Simulation summary

compound & space group & theory & cell length a [Å] & lattice parameter c [Å] \\
\hline
trigonal LaPdTl & #157 & r2SCAN meta-GGA & 7.974 & 4.024 \\